Hf3Zr2TiN6 [#12], (100)-oriented surface, 14.2 Å thin film
functional: PBEsol
DOS near EF (about ±0.2 eV): 0.448 states/eV per atom

MnZn [Pm-3m], (110) surface, 8.3 Å film
functional: PBEsol
DOS near EF (about ±0.2 eV): 0.906 states/eV per atom
largest local spin magnetic moment μ_spin: 3.278 μ_B

C49 TiSi2 [Cmcm], (001) surface, 7.2 Å film
functional: LDA
remark: doubtful
DOS near EF (about ±0.2 eV): 0.463 states/eV per atom

NiZn, (110) slab, thickness ~8 Å, Pt replacing the outermost Zn atoms
functional: PBE
remark: doubtful
DOS near EF (about ±0.2 eV): 1.185 states/eV per atom
near-EF spin polarization: -35.15 %
largest local spin magnetic moment μ_spin: 0.245 μ_B

IrNiGeSi [#26]
functional: rev-vdW-DF2
DOS near EF (about ±0.2 eV): 0.322 states/eV per atom

PbSn [#51], (100)-oriented surface, 4.7 Å thin film
functional: PBEsol
DOS near EF (about ±0.2 eV): 0.876 states/eV per atom

HfNbCrN3 [#156], (11-20)-oriented surface, 4.8 Å thin film
functional: PBE
remark: doubtful
DOS near EF (about ±0.2 eV): 0.609 states/eV per atom

CSi4 [#12]
functional: r2SCAN
DOS near EF (about ±0.2 eV): 0.060 states/eV per atom

1T-tantalum(IV) selenide [#164], isolated sheet, 3-layer
functional: LDA (VWN)
DOS near EF (about ±0.2 eV): 0.512 states/eV per atom

cobalt metal, (111) slab, thickness ~8 Å, Au replacing the outermost Co atoms
functional: PBEsol
DOS near EF (about ±0.2 eV): 0.399 states/eV per atom
near-EF spin polarization: -36.56 %
largest local spin magnetic moment μ_spin: 1.728 μ_B

MoReS4 [Pmmn], sheet, 1 layer
functional: LDA (VWN)
DOS near EF (about ±0.2 eV): 0.508 states/eV per atom

Ti2CN [R-3m]
functional: PBEsol
DOS near EF (about ±0.2 eV): 0.312 states/eV per atom
⟨vF⟩: 6.317 10⁵ m/s

Fe2AsI [P4mm], sheet, 1 layer
functional: PBE+rVV10L
DOS near EF (about ±0.2 eV): 0.626 states/eV per atom
near-EF spin polarization: 7.36 %
largest local spin magnetic moment μ_spin: 2.446 μ_B

titanium(II) selenide, (001) slab, ca. 9 Å thick
functional: LDA
DOS near EF (about ±0.2 eV): 1.204 states/eV per atom

CoNiSi4 [#123], (101)-oriented surface, 9.3 Å thin film
functional: LDA
DOS near EF (about ±0.2 eV): 0.238 states/eV per atom

ScAg2, (001) slab, ca. 14 Å thick
functional: PBEsol
DOS near EF (about ±0.2 eV): 0.719 states/eV per atom

RuNi [#166], (10-10)-oriented surface, 4.5 Å thin film
functional: PBE
DOS near EF (about ±0.2 eV): 1.911 states/eV per atom

TaVC [#156], (11-20)-oriented surface, 7.6 Å thin film
functional: PW91
DOS near EF (about ±0.2 eV): 0.793 states/eV per atom

MnCoGe [P63/mmc], (11-20) surface, 4.0 Å film
functional: PBEsol
DOS near EF (about ±0.2 eV): 0.886 states/eV per atom
near-EF spin polarization: -11.28 %
largest local spin magnetic moment μ_spin: 2.787 μ_B

ScTe2Sb3Se [#160]
functional: r2SCAN+D3(BJ)-ATM
remark: doubtful
DOS near EF (about ±0.2 eV): 0.110 states/eV per atom

NiFe [#187]
functional: PBEsol
DOS near EF (about ±0.2 eV): 0.931 states/eV per atom
⟨vF⟩: 3.171 10⁵ m/s
near-EF spin polarization: -43.01 %
largest local spin magnetic moment μ_spin: 2.366 μ_B
measured: Fe0.5Ni0.5 (alloy, Fm-3m): ordered moment 2.54 μB (single crystal, for Fe, 300 K, disordered, neutron scattering)

TaSnSe4 [#10], isolated sheet, 3-layer
functional: PBE+D3(BJ)
DOS near EF (about ±0.2 eV): 0.406 states/eV per atom

zirconium, (10-10) slab, ca. 11 Å thick
functional: PBEsol
DOS near EF (about ±0.2 eV): 1.406 states/eV per atom

Ni2InSb [#31], (100)-oriented surface, 5.7 Å thin film
functional: PBE
DOS near EF (about ±0.2 eV): 0.675 states/eV per atom

SnSeTe [#156], (11-20)-oriented surface, 6.2 Å thin film
functional: PBEsol
DOS near EF (about ±0.2 eV): 0.327 states/eV per atom

Co3Ag [#59], (100)-oriented surface, 8.2 Å thin film
functional: PBE
DOS near EF (about ±0.2 eV): 1.070 states/eV per atom
near-EF spin polarization: -73.33 %
largest local spin magnetic moment μ_spin: 1.806 μ_B

ordered Ta0.5Nb0.5C [#187]
functional: PBE
DOS near EF (about ±0.2 eV): 0.413 states/eV per atom
⟨vF⟩: 6.404 10⁵ m/s

CuNi3I8 [#12], isolated sheet, 1L nanosheet
functional: PBE+D3(BJ)
DOS near EF (about ±0.2 eV): 0.461 states/eV per atom
near-EF spin polarization: 35.60 %
largest local spin magnetic moment μ_spin: 1.176 μ_B

CoNiCdGe [#99], (110)-oriented surface, 4.0 Å thin film
functional: LDA
DOS near EF (about ±0.2 eV): 1.372 states/eV per atom

vanadium(IV) oxide(R)
functional: optB86b-vdW+U
DOS near EF (about ±0.2 eV): 0.572 states/eV per atom
near-EF spin polarization: 100 %
largest local spin magnetic moment μ_spin: 1.168 μ_B

NiCuAl3 [#164], (11-20)-oriented surface, 8.1 Å thin film
functional: LDA
remark: doubtful
DOS near EF (about ±0.2 eV): 0.373 states/eV per atom

Ta4InTe4Se4 [#216], (001)-oriented surface, 11.2 Å thin film
functional: PBE
DOS near EF (about ±0.2 eV): 0.387 states/eV per atom